First-principles data

Within r2SCAN meta-GGA, pyrite-type RuTe<sub>2</sub> is found to have a vibrational free energy at 50 K of 30 meV per atom, a vibrational free energy at 100 K of 27 meV per atom, a vibrational free energy at 200 K of 9 meV per atom, a vibrational free energy at 298 K of -19 meV per atom, a vibrational free energy at 600 K of -151 meV per atom and a vibrational free energy at 1000 K of -385 meV per atom.

NiGaB<sub>2</sub>O<sub>6</sub> (P-1, #2) (at 300 K) was studied in r2SCAN+U, where its size of cubic forces relative to harmonic forces in per cent for classical thermal motion equals 13, its percentage share of four-phonon interactions in the scattering of heat-conducting phonons equals 3 and its tunnelling contribution as a percentage of thermal conductivity equals 2.